Calculated properties

* ZrTaRu$_{2}$ (space group Fm$\bar{3}$m): r²SCAN theoretical density 11.98 g/cc, decomposition energy (negative if stable) 57 meV atom⁻¹, E$_{coh}$ 7.08 eV/atom, DOS(E$_{F}$) 0.74 per eV per atom
* Ga$_{2}$S$_{3}$ (space group R3m): rev-vdW-DF2 theoretical density 3.85 g/cc, decomposition energy (negative if stable) 50 meV atom⁻¹ [experimental value: Ga2S3 (β): density 3.63 g/cm³ (300 K)]
* Ba$_{2}$Zr$_{2}$Al$_{7}$Pb (space group P$\bar{3}$m1): r²SCAN theoretical density 4.38 g/cc, E$_{coh}$ 4.01 eV/atom, DOS(E$_{F}$) 0.406 per eV per atom
* Bi2O3 (space group P213): r²SCAN theoretical density 8.11 g/cc, E$_{coh}$ 3.82 eV/atom [experimental value: Bi2O3 (P21/c): cohesive energy 1735.6 kJ/mol (298 K, standard enthalpy of atomisation); Bi2O3 (monoclinic, P21/c): density 9200 kg/m³]
* Ti$_{9}$Mo$_{6}$N$_{14}$ (space group P6$_{3}$/mcm): r²SCAN theoretical density 6.90 g/cc, decomposition energy (negative if stable) 77 meV atom⁻¹, E$_{coh}$ 6.25 eV/atom, DOS(E$_{F}$) 0.49 per eV per atom
* BNaO5SiZn (space group I4, No. 79): r²SCAN theoretical density 2.86 g/cc, decomposition energy (negative if stable) 152 meV atom⁻¹, E$_{coh}$ 5.40 eV/atom
* Sc$_{2}$Te$_{3}$ (space group C2/m), non-spin-polarized: r2SCAN+rVV10 theoretical density 5.28 g/cc, E$_{coh}$ 4.59 eV/atom [experimental value: Sc2Te3 (phase not stated): density 5.29 g/cm³, cohesive energy 4.38 eV per atom (heats of formation)]
* SrCaSiO4 (space group Pnma): r²SCAN theoretical density 3.55 g/cc, decomposition energy (negative if stable) 54 meV atom⁻¹, E$_{coh}$ 6.09 eV/atom [experimental value: SrCaSiO4 (α'L, Pna21): density 3.946 g/cm³ (X-ray density)]